First-principles data

At the LDA level, a 2D sheet of S4VW (space group No. 59) (1-layer slab) (remark: doubtful: it includes the strain energy of another functional's geometry) shows a cleaving energy of 0.27 J m-2.